[r2SCAN] SnHf₂N MAX phase (101̄1): surface formation energy = 1.33 J/m2
[r2SCAN+U] Cr₂CoO₄ spinel: total magnetic moment per atom = 0.43 μB/atom [measured: saturation moment per atom = 0.0257 μB (spinel, 0 K)]
[r2SCAN] Rh₅BaP₂ (space group No. 71): average volume per atom = 16.4 Å³/atom
[HSE06] Ca14HgZnO16 (space group P4/mmm): E_f = -2.71 eV/atom
[r2SCAN+DMFT at 600 K with a fixed double counting, paramagnetic, with an assumed rate for phonons] LuFe6Sn6 (space group P6/mmm): electrical resistivity at 600 K from dynamical mean-field theory = 180 μΩ-cm
[HSE06] Kurrol's salt (NaPO₃) (space group No. 14), temperature: 300: lattice contribution to the thermal conductivity at 300 K, maximum over all directions (Boltzmann transport, HSE06) = 1.46 W/m·K, mean lattice contribution to the thermal conductivity at 300 K with all elements monoisotopic (Boltzmann equation, HSE06) = 1.02 W/m·K, HSE06-BTE ratio of four-phonon to total scattering for heat-conducting modes at T = 300 K = 29.4 %, κ-weighted median phonon MFP (HSE06, BTE, 300 K) = 2.4 nm, lattice thermal conductivity along the a axis at 300 K from the Boltzmann transport equation with HSE06 = 0.80 W/m·K, κL along b at 300 K (BTE, HSE06) = 1.46 W/m·K
[r2SCAN] TcFe5 (space group P-3m1): largest site-resolved magnetic moment = 2.83 μB, μ0M = 0.00 T, absolute value of the spin polarization at EF = 0.00 %, energy gain of the FM state over the most stable alternative spin configuration = -24 meV per magnetic atom
[r2SCAN] Ni₇Tc (331) (space group No. 225): surface formation energy = 2.43 J/m2
[r2SCAN] Cu2GaBS4 (space group I-42m): modulus of elasticity in shear = 49 GPa, elastic modulus (E) = 127 GPa
[r2SCAN+rVV10] CdGaPS (space group R3m): total magnetic moment per atom = 0.00 μB/atom
[derived from HSE06, and from the Bethe-Salpeter equation (on r2SCAN's bands, from G0W0's gap), with any spin-orbit correction] SnHf₃O₈ (space group No. 1), gap: G0W0: optical gap (first bright exciton, SOC-corrected) = 5.44 eV
[r2SCAN+rVV10] ordered AlAs₀.₅P₀.₅ (space group No. 122): density = 3.08 g/cm3, energy above the convex hull of competing phases = 3 meV per atom, cohesive energy per atom = 4.19 eV/atom